GeKLi3O4 (#2) was studied in r2SCAN + spin-orbit coupling, where its r2SCAN band gap with spin-orbit coupling equals 4.88 eV.

RbTlPtF6 (P312) was studied in r2SCAN + spin-orbit coupling, where its r2SCAN band gap with spin-orbit coupling equals 2.65 eV.